First-principles data

| compound | system | method | remark | reaction energy (final less initial state) [eV] |
|---|---|---|---|---|
| C adatom dangling bond above a second-layer C, backed by three Si, near the SiO₂/4H-SiC interface on the polar faces | 0.5 Å into the amorphous SiO2 from interface 1, the Si face, (0001), of 4H-SiC against SiO2, total charge +1, reaction: among the atoms of C-H + H on an anion, a step that breaks C-H and C-H and forms C-C, Si-C and H-H | DFT-r2SCAN | one path at one site in one model; the same calculation in HSE06 missed its lab check | 2.01 |
| Ge dangling bond, two Ge and one Si backbonds, near the SiO₂/Si₀.₂₅Ge₀.₇₅(001) interface with relaxed Si₀.₂₅Ge₀.₇₅ | 0.5 Å into the Si0.25Ge0.75 from interface 2, total charge 0, reaction: Ge• + HCl → Ge-Cl + H | DFT-r2SCAN | one path at one site in one model; not checked against measurements | 1.16 |